DFT results

formula; space group; case; functional; remark; change in rigid work of separation per Bi atom relative to the pure crystal [eV]; critical stress σc for rigid cleavage, estimated at the r²SCAN peak-stress opening [GPa]; peak traction change Δσ_max/σ_max,0 relative to the pure crystal (estimated at the r²SCAN peak opening) [%]
copper; Fm-3m; decohesion at a (111) layer of bismuth atoms substituting for copper, Bi coverage 2.01 atoms nm⁻² or 1 per 9 primitive 1×1 cells, no net cell charge, cleavage through a 2.06 Å interlayer gap; RPBE on rescaled r2SCAN geometries; not checked against measurements; -1.44; 14.4; -17.1